Calculated properties

According to r2SCAN with semicore states, an In atom (bonded to 6 O at 2.09 to 2.55 Å) in non-crystalline InGaZnO₄ formed by cooling at 3 kelvin per picosecond (quenched, defect-free, sample ID 7) (remark: such values missed their lab check, which had only other elements; a learned potential made the glass) has a ¹¹⁵In C_Q of 300 MHz.